## Rb3Bi(AsO4)2 (space group P-3m1)
DFT-r2SCAN results
energy spacing of the two uppermost valence bands: 0.40 eV

## Ag2AsPSe4 (space group P1)
r2SCAN+rVV10 results
energy spacing of the two uppermost valence bands: 0.11 eV

## Cs3Sn2Br7 (space group I4/mmm)
r2SCAN+rVV10 results
energy spacing of the two uppermost valence bands: 0.42 eV

## CaBr2·H2O (space group Pnma)
r2SCAN+rVV10 results
energy spacing of the two uppermost valence bands: 0.00 eV